DFT results

* aminated monoclinic HfO2(001), with 3.8 bridging NH2 and 3.8 bridging OH per nm², recoil ejection of OH from the surface, kick along the outward normal to the group OH as a whole, which has 2 O-Hf bonds to the surface and whose O lies 1.69 Å below the highest atom, 1.06 nm² cell at 0 K: HSE06 on r2SCAN geometries (remark: not checked against measurements) unrelaxed removal energy of neutral OH (all atoms fixed) 6.50 eV
* hydrogen-terminated Si₀.₅Ge₀.₅ (100)-(2×1) with singly capped dimer atoms, modified by adding 1.6 × 10¹⁴ cm⁻² of HF, recoil ejection of GeH2 from the surface, kick along the outward normal to the group GeH2 as a whole, which has 1 Ge-Ge and 1 Ge-Si bonds to the surface and whose Ge lies 1.34 Å below the highest atom, 1.22 nm² cell at 0 K: PBEsol on r2SCAN geometries (remark: not checked against measurements) unrelaxed removal energy of neutral GeH₂ (all atoms fixed) 4.35 eV